DFT results

The etch step (*O)SiCl3 + HF(g) → *OH + SiCl3F(g) (HF breaking the last Si-O back bond; once the site has reacted with 1 HCl) on α-quartz SiO₂(0001) surface with 9.7 geminal OH groups per nm² (A_cell = 1.44 nm²) was studied in r2SCAN+rVV10, where its E_HOMO − E_vac of the slab before reaction equals -8.04 eV, its pre-reaction lowest unoccupied energy level of the slab with respect to vacuum equals -1.72 eV and its dipole change Δμ per cell along the outward surface normal (TS minus starting surface) equals -0.18 e Å.